DFT (r2SCAN) predicts that Ag2Al3Zn4 (P3m1) has a mean Ag Bader volume of 18.3 Å³, a mean Zn Bader volume of 15.9 Å³ and a mean Al Bader volume of 14.1 Å³.

r2SCAN shifted to the HSE06 gap gives AlEuO5Ta (C2/c) a computed absorption onset energy minus bandgap of 0.10 eV, a lowest photon energy with direct absorption coefficient α_dir ≥ 10 μm⁻¹ of 1.96 eV, an α_dir(589 nm) of 23 per μm and an ideal solar cell efficiency for a 0.5 μm thick absorber with direct absorption only of 24.9 %.

DFT (r2SCAN) predicts that AlFe2Ga (I4/mmm) has a 400–700 nm absorption cross section per volume of a sphere in water in the small-particle limit of 14 μm²/μm³ and a 700–1350 nm absorption cross section per volume of a sphere in water in the small-particle limit of 6.7 μm²/μm³.

DFT (r2SCAN) predicts that MnPdSb4 (P2/m) has a volume dependence of the magnetic moment, ∂ln m/∂ln V of 1.42 and a hydrostatic bulk modulus of 61.9 GPa.

DFT (r2SCAN) gives O8PmRbSe2 (P-3) an average electron effective mass of 0.62 m₀.

DFT (r2SCAN) gives C15 PuRh2 a D(EF) of 1.13 per eV per atom.

DFT (r2SCAN) predicts that AlC3Ta4 MAX phase has a 400–700 nm absorption cross section per volume of a sphere in water in the small-particle limit of 10 μm²/μm³ and a 700–1350 nm absorption cross section per volume of a sphere in water in the small-particle limit of 3.7 μm²/μm³.

hybrid DFT (HSE06) predicts that CuCdCl4·4H2O (P-1) has a computed band-gap energy of 3.56 eV.